{"formula": "Ba2IrCu", "sg": "R3m", "xc": "PBEsol with spin–orbit coupling", "maximum phonon energy [meV]": 25}
{"formula": "zinc-blende cadmium selenide", "sg": "F-43m", "case": "p-type conduction", "xc": "PBEsol on HSE06 bands with spin–orbit coupling", "maximum phonon energy [meV]": 25}
{"formula": "CdZn7Se8", "sg": "F-43m", "case": "CB electrons", "xc": "PBEsol on HSE06 bands", "maximum phonon energy [meV]": 30}
{"formula": "LaIrP", "sg": "I41md", "xc": "PBEsol with spin–orbit coupling", "maximum phonon energy [meV]": 43}